Computed values

crystal, symmetry, system, functional, remark, result
GaAs, "F-43m, no. 216", "ordered alloy with Al substituting for 1 of 8 Ga atoms, neutral Ga7AlAs8 supercell, space group F-43m, (111)[11-2] shear, all other stress components relaxed", r2SCAN meta-GGA, -, strain energy (at 21% shear strain) 96.9 meV/atom; strain energy (at 24.5% shear strain) 126.3 meV/atom; strain energy (at 28% shear strain) 157.4 meV/atom; strain energy (at 31.5% shear strain) 189.9 meV/atom; strain energy (at 35% shear strain) 223.1 meV/atom; strain energy (at 38.5% shear strain) 256.3 meV/atom
Ru substituting for Ti at the coincidence interface of C54 TiSi2(001) with bcc Ta(110), -, "most stable site, one solute atom per 1.18 nm², matched at 6:15 surface cells, rotated by 10.7°, Ta strained by 1.6% and 0.2%, with a the shortest axis and c the longest", r2SCAN meta-GGA, "an idealized interface, with no sites tried inside the Ta", shortest Ru-Si distance from the solute 2.38 Å; shortest Ru-Ta distance from the solute 2.88 Å; shortest Ru-Ti distance from the solute 3.04 Å; Bader charge of the Ru solute -1.09 e; Voronoi volume of the Ru solute 13.7 Å³
LaCl3(10-10), -, "reaction La* + 3 Cl* + 3 CF3COOH(g) → La vacancy + La(CF3COO)3(g) + 3 HCl(g) at a top La atom (originally bonded to 8 Cl), 1.96 nm² cell", rev-vdW-DF2//r2SCAN+rVV10, r2SCAN+rVV10 missed its lab check on which materials etch, overall reaction energy per atom removed 3.96 eV
clean Mo(110), -, "intact adsorbed W(NtBu)2(NMe2)2, areal coverage of 0.65 per square nanometer", r2SCAN on r2SCAN+rVV10 geometries, "partly dissociated, with a bond stretched by over 18%; at best metastable, as a reacted form is lower", work function with the adsorbate 3.27 eV
"monoclinic ZrO2, space group P21/c, with La on 6.25% and Nb on 6.25% of cation sites", -, "lattice-matched to the polar phase's (001) plane under 0% biaxial strain, own minimum-energy orientation, cation disorder from a single Zr28La2Nb2O64 SQS", HSE06 on r2SCAN+rVV10 geometries, not checked against measurements, highest filled level relative to the polar Pca21 film's (aligned at the anions) -0.04 eV; lowest empty level relative to the polar Pca21 film's (aligned at the anions) -0.06 eV
CH3CH* → CH3* + CH* on Al/Ru-terminated RuAl(110), -, -, RPBE//rev-vdW-DF2, not checked against measurements, reaction energy (each species adsorbed separately) -0.18 eV
amorphous In-Zn-O with In:Zn = 5:1, -, "O atom (bonded to 4 In; 2.43 Å from the defect) at an O vacancy (charge +2; the missing O was bonded to 4 In; nearest metals In at 2.0 Å, In at 2.5 Å, In at 2.9 Å, In at 3.0 Å and Zn at 3.2 Å)", r2SCAN meta-GGA, "not checked against measurements; a learned potential made the glass; includes a lasting rearrangement of the glass; without the cell's charged background, about 0.2 eV higher per unit of positive charge; with the core hole its sign may differ", initial-state O 1s binding-energy shift (relative to its element's mean in the defect-free film) -0.16 eV; initial-state O 1s binding-energy shift (relative to the same atom without the defect) -0.04 eV
diffusion of the interstitial H in bulk CoSi2, -, -, r2SCAN+rVV10, the same calculation in r2SCAN missed its lab check, migration barrier 0.22 eV
amorphous In-Zn-O with In:Zn = 1:1, -, "Zn atom (bonded to 4 O; 3.84 Å from the defect) at an O vacancy holding one H (charge +1; as H on metal; the missing O was bonded to 1 In and 2 Zn; nearest metals Zn at 1.7 Å, Zn at 1.9 Å, In at 2.2 Å, Zn at 3.3 Å and Zn at 3.5 Å)", HSE06 on r2SCAN geometries, such values missed their lab check; a learned potential made the glass, quadrupole coupling C_Q of ⁶⁷Zn 24.2 MHz
2H-MoTe2 (P63/mmc) with I on 1% of the Te sites (2.6×10²⁰ cm⁻³), -, "bulk layered crystal, periodic array of neutral dopants, at the undoped r2SCAN+rVV10 lattice, no spin-orbit coupling", r2SCAN on r2SCAN+rVV10 geometries, not checked against measurements, energy of the conduction valley at K relative to the band edge (undoped host) 0.138 eV; change on doping in the energy of the conduction valley at K relative to the band edge 0.010 eV; depth of the valence valley at K below the valence band edge (undoped host) 0.071 eV; change on doping in the depth of the valence valley at K below the valence band edge -0.005 eV
an Al dangling bond (backed by three N) with added F near the interface of Si3N4 on the polar faces of Al0.25Ga0.75N, -, "0.7 Å into the Al0.25Ga0.75N from interface 1, the metal face, (0001), of Al0.25Ga0.75N against Si3N4", HSE06 hybrid DFT, one site in one model; shallow levels aren't counted; a lower structure may be missing, stable charge across the gap of Al0.25Ga0.75N 0.00 e
TaB2, "P6/mmm, no. 191", "Sb diffusion via vacancies, substitutional on the Ta site, paired with V_Ta", optB86b-vdW on r2SCAN geometries, not checked against measurements; activation energies built on it missed their lab check, migration barrier (within the (001) plane) 5.46 eV; upper bound on the migration barrier (in all three dimensions) 7.55 eV; top of the highest hop in which the guest moves (above the lowest guest-vacancy pair) 1.87 eV
wurtzite GaN, P63mc, "Al on Ga's site next to Be on Ga's site, net spin 1 μB at charge 0 and 0 μB at charge -1", r2SCAN meta-GGA, one charge would lose its carrier to a band; this method missed its lab check, transition level above valence band (0/-1) -0.05 eV; transition level below conduction band (0/-1) 2.41 eV
V_O–N pair near the orthorhombic Hf0.5Zr0.5O2(100)/amorphous Al2O3 heterointerface, -, "0.0 Å deep in a-Al2O3, measured from interface 1", HISS, one site in one model; a lower structure may be missing; not checked against measurements, "passivation reaction energy (negative if exothermic) exchanging atoms with N2 molecules (Fermi level at mid-gap of orthorhombic Hf0.5Zr0.5O2) 2.10 eV; passivation reaction energy (negative if exothermic) from NH3, releasing 3/2 H2 (Fermi level at mid-gap of orthorhombic Hf0.5Zr0.5O2) 3.32 eV"
amorphous Ga-Zn-O with Ga:Zn = 5:1, -, "Ga atom (neighbours O at 1.83, 1.88, 1.89 and 1.91 Å; nearest metal Ga at 3.00 Å; 2.52 Å from the defect) at an O vacancy (charge +2; the missing O was bonded to 3 Ga; nearest metals Ga at 2.2 Å, Ga at 2.5 Å, Ga at 2.6 Å, Ga at 3.1 Å and Zn at 3.1 Å)", LAK ΔSCF on r2SCAN geometries, "not checked against measurements; a learned potential made the glass; without the cell's charged background, about 0.2 eV higher per unit of positive charge", core-level Ga 2p binding-energy shift (relative to its element's mean in the defect-free film) 0.64 eV
VN, "P-6m2, no. 187", "Au diffusion via vacancies, at a V lattice site with a paired V vacancy, rich limits bounded by the pure elements or by spontaneously forming vacancies, no competing compounds included", RPBE on r2SCAN geometries, the same calculation in r2SCAN missed its lab check; a structure wasn't relaxed in its final electronic state; diffusion in real samples may be far faster, activation energy of diffusion with equilibrium vacancies (V-rich) 6.24 eV; activation energy of diffusion with equilibrium vacancies (N-rich) 4.29 eV